Computed values

1. tetragonal Ti2Co4CuAg intermetallic [P4/mmm], external pressure of 10 GPa: r²SCAN (remark: doubtful) magnetic moment 0.22 μ_B/atom
2. orthorhombic Ti2Cu3Al intermetallic [Cmmm]: BLYP magnetic moment 0.22 μ_B/atom
3. tetragonal chromium cobalt palladium nitride CrCo2PdN [P4/mmm], uniaxially strained by +2.4% along [001]: HSE03 magnetic moment 1.45 μ_B/atom
4. LaNi7O12 [Im-3], at 6 GPa: r²SCAN magnetic moment 0.35 μ_B/atom
5. Cu3CoPtNi [P4mm]: LDA magnetic moment 0.35 μ_B/atom
6. TaMnNi5Rh [Pmmm], +0.8% uniaxial strain along [010]: vdW-DF-C09 magnetic moment 0.53 μ_B/atom
7. hexagonal LaFe2Ga intermetallic [P63/mmc]: HSE magnetic moment 1.15 μ_B/atom
8. orthorhombic Ir2Co3PtAl2 intermetallic [Pmmm]: r²SCAN magnetic moment 0.82 μ_B/atom